Calculated properties

Compound; Case; Functional; Remark; Result
gas-phase abstraction from Sn(CH3)4 by NH2 to form Sn(CH2)(CH3)3 and NH3; -; transition-state theory with Eckart tunneling on ωB97M-V//ωB97X-D3(BJ); -; "base-10 logarithm of the high-pressure-limit probability of reaction per collision at 100 °C -7.4; base-10 logarithm of the high-pressure-limit probability of reaction per collision at 200 °C -6.7; base-10 logarithm of the high-pressure-limit probability of reaction per collision at 300 °C -6.2; base-10 logarithm of the high-pressure-limit probability of reaction per collision at 400 °C -5.7"
gas-phase reaction B(CH3)2(NH2) + NH3 → B(CH3)(NH2)2 + CH4; -; transition-state theory with Eckart tunneling on ωB97M-V//ωB97X-D3(BJ); this method missed its lab check on rates; "base-10 logarithm of the high-pressure-limit probability of reaction per collision at 100 °C -27.4; base-10 logarithm of the high-pressure-limit probability of reaction per collision at 200 °C -22.7; base-10 logarithm of the high-pressure-limit probability of reaction per collision at 300 °C -19.5; base-10 logarithm of the high-pressure-limit probability of reaction per collision at 400 °C -17.2"
gas-phase abstraction from MoBr4 by SiCl3 to form MoBr3 and SiBrCl3; -; transition-state theory with Eckart tunneling on ωB97M-V//ωB97X-D3(BJ); "not checked against measurements; overstated, as the saddle lies below the reactants"; "base-10 logarithm of the high-pressure-limit probability of reaction per collision at 100 °C -1.7; base-10 logarithm of the high-pressure-limit probability of reaction per collision at 200 °C -2.6; base-10 logarithm of the high-pressure-limit probability of reaction per collision at 300 °C -3.2; base-10 logarithm of the high-pressure-limit probability of reaction per collision at 400 °C -3.6"
gas-phase oxidative addition Rh(C2H4)Cp + SiHCl3 → RhH(SiCl3)(C2H4)Cp; -; transition-state theory with Eckart tunneling on ωB97M-V//ωB97X-D3(BJ); "this method missed its lab check on rates; overstated, as the saddle lies below the reactants; may be far slower at low pressure"; "base-10 logarithm of the high-pressure-limit probability of reaction per collision at 100 °C -2.7; base-10 logarithm of the high-pressure-limit probability of reaction per collision at 200 °C -3.4; base-10 logarithm of the high-pressure-limit probability of reaction per collision at 300 °C -3.8; base-10 logarithm of the high-pressure-limit probability of reaction per collision at 400 °C -4.1"
gas-phase abstraction Cu(P(CH3)3)(acac) + CH3 → Cu(CH3C(O)CHC(CH2)O)(P(CH3)3) + CH4; acac: acetylacetonate; transition-state theory with Eckart tunneling on ωB97M-V//ωB97X-D3(BJ); not checked against measurements; "base-10 logarithm of the high-pressure-limit probability of reaction per collision at 100 °C -9.1; base-10 logarithm of the high-pressure-limit probability of reaction per collision at 200 °C -8.2; base-10 logarithm of the high-pressure-limit probability of reaction per collision at 300 °C -7.5; base-10 logarithm of the high-pressure-limit probability of reaction per collision at 400 °C -7.0"
gas-phase ligand exchange AlH(CH3)2 + Si(CH3)3(N(CH3)2) → AlH(N(CH3)2)(CH3) + Si(CH3)4; -; transition-state theory with Eckart tunneling on ωB97M-V//ωB97X-D3(BJ); not checked against measurements; "base-10 logarithm of the high-pressure-limit probability of reaction per collision at 100 °C -16.8; base-10 logarithm of the high-pressure-limit probability of reaction per collision at 200 °C -15.0; base-10 logarithm of the high-pressure-limit probability of reaction per collision at 300 °C -13.7; base-10 logarithm of the high-pressure-limit probability of reaction per collision at 400 °C -12.8"
the gas-phase oxidative addition Ru(PF3)4 + CH4 → RuH(CH3)(PF3)4; -; transition-state theory with Eckart tunneling on ωB97M-V//ωB97X-D3(BJ); "this method missed its lab check on rates; may be far slower at low pressure"; "base-10 logarithm of the high-pressure-limit probability of reaction per collision at 100 °C -5.7; base-10 logarithm of the high-pressure-limit probability of reaction per collision at 200 °C -5.4; base-10 logarithm of the high-pressure-limit probability of reaction per collision at 300 °C -5.2; base-10 logarithm of the high-pressure-limit probability of reaction per collision at 400 °C -5.1"
gas-phase protolysis TaH3Cp2 + PH3 → TaH2(PH2)Cp2 + H2; -; transition-state theory with Eckart tunneling on ωB97M-V//ωB97X-D3(BJ); this method missed its lab check on rates; "base-10 logarithm of the high-pressure-limit probability of reaction per collision at 100 °C -28.8; base-10 logarithm of the high-pressure-limit probability of reaction per collision at 200 °C -23.5; base-10 logarithm of the high-pressure-limit probability of reaction per collision at 300 °C -20.0; base-10 logarithm of the high-pressure-limit probability of reaction per collision at 400 °C -17.5"
the gas-phase ligand exchange HfHCl3 + SiH4 → HfH2Cl2 + SiH3Cl; -; transition-state theory with Eckart tunneling on ωB97M-V//ωB97X-D3(BJ); not checked against measurements; "base-10 logarithm of the high-pressure-limit probability of reaction per collision at 100 °C -19.3; base-10 logarithm of the high-pressure-limit probability of reaction per collision at 200 °C -16.2; base-10 logarithm of the high-pressure-limit probability of reaction per collision at 300 °C -14.1; base-10 logarithm of the high-pressure-limit probability of reaction per collision at 400 °C -12.6"
the gas-phase protolysis BBr3 + CH3C(O)OH → BBr2OC(CH3)(O) + HBr; -; transition-state theory with Eckart tunneling on ωB97M-V//ωB97X-D3(BJ); "this method missed its lab check on rates; overstated, as the saddle lies below the reactants"; "base-10 logarithm of the high-pressure-limit probability of reaction per collision at 100 °C -2.2; base-10 logarithm of the high-pressure-limit probability of reaction per collision at 200 °C -2.9; base-10 logarithm of the high-pressure-limit probability of reaction per collision at 300 °C -3.4; base-10 logarithm of the high-pressure-limit probability of reaction per collision at 400 °C -3.7"
the gas-phase ligand exchange Al(CH3)2Cl + SiH2I2 → Al(CH3)ClI + SiH2ICH3; -; transition-state theory with Eckart tunneling on ωB97M-V//ωB97X-D3(BJ); not checked against measurements; "base-10 logarithm of the high-pressure-limit probability of reaction per collision at 100 °C -18.4; base-10 logarithm of the high-pressure-limit probability of reaction per collision at 200 °C -15.9; base-10 logarithm of the high-pressure-limit probability of reaction per collision at 300 °C -14.2; base-10 logarithm of the high-pressure-limit probability of reaction per collision at 400 °C -13.0"
reaction SiCl2(CH3)(N(CH3)2) + HCl → SiCl3N(CH3)2 + CH4 in the gas phase; -; transition-state theory with Eckart tunneling on ωB97M-V//ωB97X-D3(BJ); this method missed its lab check on rates; "base-10 logarithm of the high-pressure-limit probability of reaction per collision at 100 °C -31.7; base-10 logarithm of the high-pressure-limit probability of reaction per collision at 200 °C -26.0; base-10 logarithm of the high-pressure-limit probability of reaction per collision at 300 °C -22.3; base-10 logarithm of the high-pressure-limit probability of reaction per collision at 400 °C -19.7"
the gas-phase abstraction BBr3 + GeH3 → BBr2 + GeH3Br; -; transition-state theory with Eckart tunneling on ωB97M-V//ωB97X-D3(BJ); -; "base-10 logarithm of the high-pressure-limit probability of reaction per collision at 100 °C -14.6; base-10 logarithm of the high-pressure-limit probability of reaction per collision at 200 °C -12.5; base-10 logarithm of the high-pressure-limit probability of reaction per collision at 300 °C -11.0; base-10 logarithm of the high-pressure-limit probability of reaction per collision at 400 °C -10.0"
vapor-phase protolysis MoO2F2 + (CH3)2NNH2 -> MoO2(CH3N(CH3)NH)F + HF; -; transition-state theory with Eckart tunneling on ωB97M-V//ωB97X-D3(BJ); this method missed its lab check on rates; "base-10 logarithm of the high-pressure-limit probability of reaction per collision at 100 °C -6.6; base-10 logarithm of the high-pressure-limit probability of reaction per collision at 200 °C -6.5; base-10 logarithm of the high-pressure-limit probability of reaction per collision at 300 °C -6.4; base-10 logarithm of the high-pressure-limit probability of reaction per collision at 400 °C -6.3"
the gas-phase protolysis Ta(CH3O)I4 + CH3OH → Ta(CH3O)2I3 + HI; -; transition-state theory with Eckart tunneling on ωB97M-V//ωB97X-D3(BJ); this method missed its lab check on rates; "base-10 logarithm of the high-pressure-limit probability of reaction per collision at 100 °C -4.4; base-10 logarithm of the high-pressure-limit probability of reaction per collision at 200 °C -4.6; base-10 logarithm of the high-pressure-limit probability of reaction per collision at 300 °C -4.8; base-10 logarithm of the high-pressure-limit probability of reaction per collision at 400 °C -4.9"
gas-phase reaction Hf(CH3O)3Cp + SiH3NHSiH3 → Hf(N(SiH3)2)(CH3O)3 + CpH; "second reactant: a molecular model of an imide bridge; surface modeled: silicon nitride"; transition-state theory with Eckart tunneling on ωB97M-V//ωB97X-D3(BJ); not checked against measurements; "base-10 logarithm of the high-pressure-limit probability of reaction per collision at 100 °C -20.4; base-10 logarithm of the high-pressure-limit probability of reaction per collision at 200 °C -17.5; base-10 logarithm of the high-pressure-limit probability of reaction per collision at 300 °C -15.6; base-10 logarithm of the high-pressure-limit probability of reaction per collision at 400 °C -14.2"
gas-phase oxidative addition Ru(C2H5)Cp(CO) + HF → RuH(C2H5)CpF(CO); -; transition-state theory with Eckart tunneling on ωB97M-V//ωB97X-D3(BJ); "this method missed its lab check on rates; part of the path wasn't followed, so the barrier may be higher; may be far slower at low pressure"; "base-10 logarithm of the high-pressure-limit probability of reaction per collision at 100 °C -16.0; base-10 logarithm of the high-pressure-limit probability of reaction per collision at 200 °C -13.5; base-10 logarithm of the high-pressure-limit probability of reaction per collision at 300 °C -11.8; base-10 logarithm of the high-pressure-limit probability of reaction per collision at 400 °C -10.6"
addition channel of the gas-phase WOCl4 + HCOOH reaction leading to W(HCOO)(OH)Cl4; -; transition-state theory with Eckart tunneling on ωB97M-V//ωB97X-D3(BJ); "not checked against measurements; may be far slower at low pressure"; "base-10 logarithm of the high-pressure-limit probability of reaction per collision at 100 °C -12.6; base-10 logarithm of the high-pressure-limit probability of reaction per collision at 200 °C -10.9; base-10 logarithm of the high-pressure-limit probability of reaction per collision at 300 °C -9.9; base-10 logarithm of the high-pressure-limit probability of reaction per collision at 400 °C -9.1"
the gas-phase protolysis Sn(CH3)(NH2)3 + NH3 → Sn(NH2)4 + CH4; -; transition-state theory with Eckart tunneling on ωB97M-V//ωB97X-D3(BJ); this method missed its lab check on rates; "base-10 logarithm of the high-pressure-limit probability of reaction per collision at 100 °C -26.1; base-10 logarithm of the high-pressure-limit probability of reaction per collision at 200 °C -21.8; base-10 logarithm of the high-pressure-limit probability of reaction per collision at 300 °C -18.9; base-10 logarithm of the high-pressure-limit probability of reaction per collision at 400 °C -16.9"
gas-phase protolysis Ru(CH3)Cp(CO)2 + HBr → RuCpBr(CO)2 + CH4; -; transition-state theory with Eckart tunneling on ωB97M-V//ωB97X-D3(BJ); this method missed its lab check on rates; "base-10 logarithm of the high-pressure-limit probability of reaction per collision at 100 °C -13.2; base-10 logarithm of the high-pressure-limit probability of reaction per collision at 200 °C -11.3; base-10 logarithm of the high-pressure-limit probability of reaction per collision at 300 °C -10.1; base-10 logarithm of the high-pressure-limit probability of reaction per collision at 400 °C -9.1"
gas-phase abstraction from Hf(CH3O)4 by CH3 to form Hf(CH3O)3(HCHO) and CH4; -; transition-state theory with Eckart tunneling on ωB97M-V//ωB97X-D3(BJ); not checked against measurements; "base-10 logarithm of the high-pressure-limit probability of reaction per collision at 100 °C -8.7; base-10 logarithm of the high-pressure-limit probability of reaction per collision at 200 °C -7.8; base-10 logarithm of the high-pressure-limit probability of reaction per collision at 300 °C -7.1; base-10 logarithm of the high-pressure-limit probability of reaction per collision at 400 °C -6.5"
addition channel of the gas-phase VOCl3 + SiH2Cl2 reaction leading to V(SiH2ClO)Cl4; -; transition-state theory with Eckart tunneling on ωB97M-V//ωB97X-D3(BJ); "not checked against measurements; may be far slower at low pressure"; "base-10 logarithm of the high-pressure-limit probability of reaction per collision at 100 °C -23.3; base-10 logarithm of the high-pressure-limit probability of reaction per collision at 200 °C -19.6; base-10 logarithm of the high-pressure-limit probability of reaction per collision at 300 °C -17.1; base-10 logarithm of the high-pressure-limit probability of reaction per collision at 400 °C -15.4"
gas-phase ligand exchange Rh(EtCp)(CO)2 + Al(CH3)3 → Rh(CH3)(CO)2 + Al(EtCp)(CH3)2; -; transition-state theory with Eckart tunneling on ωB97M-V//ωB97X-D3(BJ); "not checked against measurements; one step's saddle wasn't found in DFT"; "base-10 logarithm of the high-pressure-limit probability of reaction per collision at 100 °C -20.3; base-10 logarithm of the high-pressure-limit probability of reaction per collision at 200 °C -16.4; base-10 logarithm of the high-pressure-limit probability of reaction per collision at 300 °C -14.5; base-10 logarithm of the high-pressure-limit probability of reaction per collision at 400 °C -13.3"
gas-phase reaction MoCp2 + Si(OOH)(OSiH3)3 → MoH(OOSi(OSiH3)3)Cp2; "second reactant: a molecular model of a hydroperoxide; surface modeled: silica"; transition-state theory with Eckart tunneling on ωB97M-V//ωB97X-D3(BJ); "not checked against measurements; needs a change of spin, so may be far slower; another path, which needs no crossing of spins, may set the rate"; "log10(k∞/k_coll) at 100 °C on the singlet surface -10.9; log10(k∞/k_coll) at 200 °C on the singlet surface -10.4; log10(k∞/k_coll) at 300 °C on the singlet surface -10.0; log10(k∞/k_coll) at 400 °C on the singlet surface -9.7"